Formula & Case & Method & Remark & Result \\
\hline
am-SiO$_2$ with a surface concentration of 4.1 Si-CH$_3$ moieties per nm² & C atom (in C4H10Al; bonded to 3 H and C; one of 2 alike) of reacted AlEt3 (split into C4H10Al (on O) and C2H5 (on Si)), 0.69 nm⁻² coverage & r2SCAN+rVV10 & one small patch, and a learned potential made the glass; other products may be lower & C–H bond length 1.09 Å; internuclear distance of the carbon-carbon bond 1.54 Å; Δz above the uppermost heavy atom of the adsorbate-free surface 3.6 Å \\
hydroxylated α-Al$_2$O$_3$(0001) surface with 15.3 bridging OH groups per nm² & C atom (in C13H17HfO; bonded to H and 2 C; one of 3 alike) of the adsorbed product of the step O-H* + Hf(MeCp)2Me(OMe) → O-Hf(MeCp)2(OMe)* + CH4, 0.73 nm⁻² coverage & r2SCAN+rVV10 & the product may have lower forms & C–H bond length 1.08 Å; smallest bond length d(C–C) 1.38 Å; d$_{max}$(C–C) 1.42 Å; Δz above the uppermost heavy atom of the adsorbate-free surface 4.0 Å \\
gaseous hexane & C atom (bonded to 2 H and 2 C; the higher in binding energy of 2 such; one of 2 alike), isolated-molecule calculation & r2SCAN+rVV10 & - & C–H bond length 1.10 Å; internuclear distance of the carbon-carbon bond 1.52 Å \\
bare cubic TaN(100), distorted & C atom (bonded to H and 2 O, and to N of the surface) of intact adsorbed HCOOH, coverage 0.65 per nm² & r2SCAN+rVV10 & the thin slab distorts; the surface is metastable, as it has a lower form; at best metastable, as a reacted form is lower & C–H bond length 1.10 Å; shortest C–O bond length 1.33 Å; maximum C–O bond length 1.55 Å; C–N(surf) bond length 1.46 Å; Δz above the uppermost heavy atom of the adsorbate-free surface 1.6 Å \\
TiN(111) slab capped by a complete O plane in place of the next N plane, with one O–H bond per three capping O atoms & C atom (in C6H16N, which has no bond to the surface; bonded to 3 H and C; one of 3 alike) of reacted NEt3 (turned into C6H16N (with H from the slab, with no bond to the surface)), 1.08 nm⁻² coverage & r2SCAN+rVV10 & an idealized termination; other products may be lower & C–H bond length 1.09 Å; internuclear distance of the carbon-carbon bond 1.52 Å; Δz above the uppermost heavy atom of the adsorbate-free surface 2.8 Å \\
uncovered (0001) face of ruthenium & C atom (bonded to 3 H and C; one of 2 alike) of intact adsorbed Ru(EtCp)2, 0.99 nm⁻² coverage & r2SCAN+rVV10 & at best metastable, as a reacted form is lower & C–H bond length 1.09 Å; internuclear distance of the carbon-carbon bond 1.52 Å; Δz above the uppermost heavy atom of the adsorbate-free surface 3.9 Å \\
H/Si(100)-(2×1) (1 ML, one H per dimer atom) & C atom (in C2H5O; bonded to 3 H and C) of reacted MeCHO (turned into C2H5O (with H from the slab, on Si)), 0.85 nm⁻² coverage & r2SCAN+rVV10 & other products may be lower & C–H bond length 1.09 Å; internuclear distance of the carbon-carbon bond 1.51 Å; Δz above the uppermost heavy atom of the adsorbate-free surface 3.3 Å \\
bare GaN (10-10) substrate & C atom (in CH3; bonded to 3 H, and to Ga of the surface) of reacted InMe3 (split into CH3In (on Ga and N), CH3 (on N) and CH3 (on Ga)), 1.01 nm⁻² coverage & r2SCAN+rVV10 & other products may be lower & C–H bond length 1.09 Å; C–Ga(surf) bond length 1.98 Å; Δz above the uppermost heavy atom of the adsorbate-free surface 2.0 Å \\
bare RuAl(110) & C atom (in C10H9Ru; bonded to H, 2 C and Ru; one of 6 alike) of reacted RuCp2 (split into C10H9Ru (on Al and Ru) and H (on Ru)), coverage 1.00 per nm² & r2SCAN+rVV10 & other products may be lower & C–H bond length 1.08 Å; internuclear distance of the carbon-carbon bond 1.43 Å; C–Ru bond length 2.09 Å; Δz above the uppermost heavy atom of the adsorbate-free surface 3.7 Å \\
gaseous diisopropylamine (HNiPr2) & C atom (bonded to 3 H and C; one of 4 alike), isolated-molecule calculation & r2SCAN+rVV10 & - & C–H bond length 1.09 Å; internuclear distance of the carbon-carbon bond 1.52 Å \\
(OH + H)/Ge(100)-(2×1) (one pair per dimer, all OH on one side of the row) & C atom (in C9H24HfN3; bonded to 2 H, N and C; one of 3 alike) of the adsorbed product of the step O-H* + Hf(NEtMe)4 → O-Hf(NEtMe)3* + HNEtMe, 0.78 nm⁻² coverage & r2SCAN+rVV10 & the product may have lower forms & C–H bond length 1.10 Å; C–N bond length 1.45 Å; internuclear distance of the carbon-carbon bond 1.52 Å; Δz above the uppermost heavy atom of the adsorbate-free surface 2.9 Å \\
bare amorphous InGaZnO4 & C atom (bonded to H, 2 C and Hf; one of 5 alike) of intact adsorbed HfCp(NMe2)3, coverage 0.86 per nm² & r2SCAN+rVV10 & one small patch, and a learned potential made the glass & C–H bond length 1.08 Å; internuclear distance of the carbon-carbon bond 1.41 Å; C–Hf bond length 2.53 Å; Δz above the uppermost heavy atom of the adsorbate-free surface 2.7 Å \\
hydroxylated m-HfO$_2$(-111) with terminal and bridging OH coverages of 2.3 and 2.3 nm⁻² & C atom (in C10H31N5Ta; bonded to 3 H and N; one of 10 alike) of reacted Ta(NMe2)5 (turned into C10H31N5Ta (with H from the slab, on Hf and O)), 0.76 nm⁻² coverage & r2SCAN+rVV10 & other products may be lower & C–H bond length 1.10 Å; C–N bond length 1.45 Å; Δz above the uppermost heavy atom of the adsorbate-free surface 1.4 Å \\
H:Si$_{0.5}$Ge$_{0.5}$(100)-(2×1) with both atoms of every dimer singly H-terminated & C atom (in C9H24HfN3; bonded to 3 H and N; one of 3 alike) of the adsorbed product of the step Si-H* + Hf(NEtMe)4 → Si-Hf(NEtMe)3* + HNEtMe, 0.82 nm⁻² coverage & r2SCAN+rVV10 & one random arrangement of the alloy; the product may have lower forms & C–H bond length 1.10 Å; C–N bond length 1.45 Å; Δz above the uppermost heavy atom of the adsorbate-free surface 2.1 Å \\
0.5 ML O(3-fold hollow)/Mo(110)-(2×1) & C atom (bonded to 3 H and C; one of 2 alike) of intact adsorbed 3-hexyne, 0.89 nm⁻² coverage & r2SCAN+rVV10 & a bond of the surface opens & C–H bond length 1.09 Å; internuclear distance of the carbon-carbon bond 1.53 Å; Δz above the uppermost heavy atom of the adsorbate-free surface 2.7 Å \\
O-covered Ir(111) (0.25 ML, fcc sites, 2×2) & C atom (bonded to 3 H and S) of intact adsorbed MeSH, 0.98 nm⁻² coverage & r2SCAN+rVV10 & - & C–H bond length 1.09 Å; C–S bond length 1.81 Å; Δz above the uppermost heavy atom of the adsorbate-free surface 2.0 Å \\
gaseous diethyltellurium (TeEt2) & C atom (bonded to 3 H and C; one of 2 alike), isolated molecule & r2SCAN+rVV10 & - & C–H bond length 1.09 Å; internuclear distance of the carbon-carbon bond 1.52 Å \\
gaseous chlorodimethylgallium (GaMe2Cl) & C atom (bonded to 3 H and Ga; one of 2 alike), isolated-molecule calculation & r2SCAN+rVV10 & - & C–H bond length 1.09 Å; C–Ga bond length 1.94 Å \\
bare β-Si3N4(0001) & C atom (in CH3; bonded to 3 H, and to Si of the surface) of reacted CH4 (split into CH3 (on Si) and H (on N)), coverage 0.67 per nm² & r2SCAN+rVV10 & the surface is metastable, as it has a lower form; other products may be lower & C–H bond length 1.09 Å; C–Si(surf) bond length 1.86 Å; Δz above the uppermost heavy atom of the adsorbate-free surface 1.4 Å \\
pristine (010) facet of Pnma NiSi (smallest lattice constant b) & C atom (bonded to 3 H and C) of intact adsorbed acetic acid, 0.89 nm⁻² coverage & r2SCAN+rVV10 & the thin slab distorts; the surface is metastable, as it has a lower form; at best metastable, as a reacted form is lower & C–H bond length 1.09 Å; internuclear distance of the carbon-carbon bond 1.50 Å; Δz above the uppermost heavy atom of the adsorbate-free surface 2.9 Å \\
gaseous butanethiol (BuSH) & C atom (bonded to 3 H and C), isolated-molecule calculation & r2SCAN+rVV10 & - & C–H bond length 1.09 Å; internuclear distance of the carbon-carbon bond 1.52 Å \\
bare NiAl (110) substrate & C atom (bonded to 2 H, N and C; one of 2 alike) of intact adsorbed SiH3(NEt2), 1.08 nm⁻² coverage & r2SCAN+rVV10 & - & C–H bond length 1.09 Å; C–N bond length 1.49 Å; internuclear distance of the carbon-carbon bond 1.52 Å; Δz above the uppermost heavy atom of the adsorbate-free surface 3.0 Å \\